Computed values

Within r²SCAN+U, orthorhombic Ti2O3F [Pmn21] is found to have a calculated band gap of 0.00 eV.

Within r²SCAN shifted to the HSE06 gap, LaWO4F [C2/m] is found to have a long-wavelength index of refraction of 1.75, a high-frequency dielectric constant of 3.06, a n at 589 nm of 1.78, a long-wavelength refractive-index anisotropy of 0.061, a refractive-index anisotropy at 589 nm of 0.065 and a νd of 40.

rhombohedral Rb2KAl3F12 [R-3m] was studied in r2SCAN meta-GGA, where its me* (∥ ab) equals 0.53 m_e and its electron effective mass along the c axis equals 0.57 m_e.

HfCrMn [Imma] was studied in r2SCAN meta-GGA, where its resistivity–mean free path product along the worst axis equals 17.2 ×10⁻¹⁶ Ω m² and its transport spin polarization Pt equals -11 %.

Within r2SCAN meta-GGA, orthorhombic VIr6Al5 [Immm] is found to have a ΔEf of -0.93 eV atom⁻¹.

Within r2SCAN meta-GGA, orthorhombic Ca2Ni9Ga [Cmmm] is found to have a Ca 3d projected DOS at the Fermi level (states/eV per Ca atom) of 0.14, a Ni 3d projected DOS at the Fermi level (states/eV per Ni atom) of 0.80, a Ga 4s projected DOS at the Fermi level (states/eV per Ga atom) of 0.055 and a Ga 4p projected DOS at the Fermi level (states/eV per Ga atom) of 0.27.

Within HSE06 hybrid DFT, CsMnPuF6 [P312] is found to have a calculated minimum vertical gap between the valence and conduction bands of 3.83 eV.

Within r²SCAN+U, rhombohedral TlCe(SO4)2 [R-3m] is found to have a magnetic moment of 0.08 μB per atom.